With DD-r²SCAN, we obtain for C on O's site next to Mg on Si's site in α-quartz SiO2 [P3221] (in its lowest form at each charge) (remark: the spin is unsure; its two charges lie on unlike sites or axes; not checked against measurements) a transition level above valence band (0/-1) of 7.14 eV.
With binary-encounter-Bethe (BEB) theory on G0W0 levels//ωB97X-D3(BJ), we obtain for gaseous GaCl(NEt2) (name: chloro(diethylamido)gallium) (remark: not checked against measurements) a total electron-impact ionization cross section at 10 eV of 0.389 Å², a total electron-impact ionization cross section at 12 eV of 1.06 Å², a total electron-impact ionization cross section at 15 eV of 3.35 Å², a total electron-impact ionization cross section at 20 eV of 8.04 Å², a total electron-impact ionization cross section at 30 eV of 14.6 Å² and a total electron-impact ionization cross section at 50 eV of 19.8 Å².
With transition-state theory with Eckart tunneling on ωB97M-V//ωB97X-D3(BJ), we obtain for the protonolysis reaction SiHCl3(g) + HBr(g) → SiHBrCl2(g) + HCl(g) (remark: this method missed its lab check on rates) a log10 of the reaction probability per collision (100 °C, high-pressure limit) of -25.6, a log10 of the reaction probability per collision (200 °C, high-pressure limit) of -20.9, a log10 of the reaction probability per collision (300 °C, high-pressure limit) of -17.9 and a log10 of the reaction probability per collision (400 °C, high-pressure limit) of -15.7.
With PBEsol on HSE06 geometries, we obtain for an O vacancy (charge +2; 0.4 Å into the amorphous HfO2 from the interface; nearest its centre are Zn at 2.0 Å, O at 2.3 Å and In at 2.3 Å) in a stack of a-HfO2/a-In3GaZn2O8 stack (remark: atoms' shifts narrowly missed their lab check; one small model of the interface; includes a wider rearrangement of the stack; atoms move off their sites) an initial-state Zn 2p binding-energy shift caused by the defect (one atom 2.0 Å from the defect's centre) of 0.48 eV, an initial-state O 1s binding-energy shift caused by the defect (one atom 2.3 Å from the defect's centre) of 0.57 eV, an initial-state In 3d binding-energy shift caused by the defect (one atom 2.3 Å from the defect's centre) of 0.41 eV, an initial-state O 1s binding-energy shift caused by the defect (one atom 2.5 Å from the defect's centre) of 0.32 eV, an initial-state Hf 4f binding-energy shift caused by the defect (one atom 2.6 Å from the defect's centre) of 0.08 eV and an initial-state O 1s binding-energy shift caused by the defect (one atom 2.6 Å from the defect's centre) of 0.19 eV.